compound; symmetry; system; functional; enthalpy of solution of Mg [eV]; solution energy of Mg referenced to its chemical potential at saturation [eV]; volume change per Mg solute atom [Å^3]
Ir5Co3; C2/c; Mg as a dilute alloying solute; r²SCAN; -0.42; 0.82; 0.6
ordered Hf0.8Zr0.2C; I4/m; Mg as a dilute alloying solute; r²SCAN; 2.43; 2.43; -1.0
WMo; Fd-3m; dilute Mg solute; r²SCAN; 1.07; 1.07; 0.5
MoHf5N6; C2/m; Mg as a dilute alloying solute; r²SCAN; -2.37; -0.88; -2.6
Ir2Co; Immm; Mg as a dilute alloying solute; r²SCAN; -0.45; 0.79; 1.3
AlTa4C3; P63/mmc; Mg as a dilute alloying solute; r²SCAN; -0.19; -0.19; -2.2
Co3FeB4; Pm; Mg as a dilute alloying solute; r²SCAN; 0.74; 1.10; 3.7
FeCo4; I4/m; dilute Mg solute; r²SCAN; 0.48; 0.48; 3.9
MnP-type nickel monosilicide; -; Mg as a dilute alloying solute; r²SCAN; 0.25; 0.71; 3.8
GaNb4C2; Cmcm; Mg as a dilute alloying solute; r²SCAN; 0.83; 0.83; 1.2
RuCo; Pmma; Mg as a dilute alloying solute; r²SCAN; 0.29; 0.52; 2.6
InHf4N; P2/m; Mg as a dilute alloying solute; r²SCAN; 0.19; 0.19; -0.3